DFT results

| compound | case | theory | remark | segregation energy from a substitutional site in bulk Al (negative if bound) [eV] |
|---|---|---|---|---|
| Mg-doped Σ19(331)[1-10] symmetric tilt GB of fcc Al | Al substitutional site, 1.9 Å off the boundary plane, 1 solute/0.87 nm² | r²SCAN | this method missed its lab check | -0.19 |